DFT results

hydroxylated α-cristobalite SiO$_2$(101) (single silanols, 4.9 OH/nm²), band of the antisymmetric Hf-Cl stretch of Cl bonded to Hf (one mode per cell) at the reacting site before the step O-HfCl3* + MeOH → O-HfCl2(OMe)* + HCl (earlier: HfCl4 binds at O-H and loses Cl as HCl), cell area 1.6 nm² / rev-vdW-DF2 (remark: not checked against measurements; less sure, as it couples to atoms that were held) / infrared intensity I$_⊥$ (per cell, field perpendicular to the surface plane) 4.5 km/mol